DFT results

1. BaMg₂Si₂O₇ [C2/c, monoclinic], biaxially strained by +3% in the (001) plane: rigid-ion Morse (force field) (remark: without LO-TO splitting) maximum zone-center phonon frequency (no LO-TO splitting) 940 cm⁻¹
2. FePt₂Zn [P4/mmm, tetragonal]: MACE-MPA-0 (machine-learned potential) (remark: without LO-TO splitting) maximum zone-center phonon frequency (no LO-TO splitting) 236 cm⁻¹
3. HfSn4Se10 [P-3m1]: SevenNet-0+D3(BJ) (machine-learned potential) (remark: doubtful: it relaxed to a cell whose proportions differ from the given one's by over 8%; without LO-TO splitting) maximum zone-center phonon frequency (no LO-TO splitting) 202 cm⁻¹
4. MnAlSi [P4/nmm, tetragonal]: DFT-PBEsol (remark: without LO-TO splitting) maximum zone-center phonon frequency (no LO-TO splitting) 404 cm⁻¹
5. Sc2Bi4O9 [C2/m]: MACE-MPA-0 (machine-learned potential) (remark: without LO-TO splitting) maximum zone-center phonon frequency (no LO-TO splitting) 603 cm⁻¹
6. Ti₂W₇ [P-3m1, trigonal]: PET-OMat-S (machine-learned potential) (remark: without LO-TO splitting) maximum zone-center phonon frequency (no LO-TO splitting) 278 cm⁻¹
7. Sb₇O₅F₁₁ [C2, monoclinic]: SevenNet-l3i5 (machine-learned potential) (remark: without LO-TO splitting) maximum zone-center phonon frequency (no LO-TO splitting) 604 cm⁻¹
8. C₅FeS₅ [C2/c, monoclinic]: rVV10 (remark: without LO-TO splitting) maximum zone-center phonon frequency (no LO-TO splitting) 1370 cm⁻¹
9. MnNi₅Zn₆ [Immm, orthorhombic]: DFT-PBEsol (remark: without LO-TO splitting) maximum zone-center phonon frequency (no LO-TO splitting) 270 cm⁻¹
10. Mo4RhPt2Ni [Amm2]: MACE-MPA-0 (machine-learned potential) (remark: without LO-TO splitting) maximum zone-center phonon frequency (no LO-TO splitting) 176 cm⁻¹
11. Nb₃Al₂Mo₄ [P-3m1, trigonal]: MACE-MPA-0 (machine-learned potential) (remark: without LO-TO splitting) maximum zone-center phonon frequency (no LO-TO splitting) 279 cm⁻¹
12. CsCdCO₃F [P-6m2, hexagonal]: DFT-PBEsol (remark: without LO-TO splitting) maximum zone-center phonon frequency (no LO-TO splitting) 1450 cm⁻¹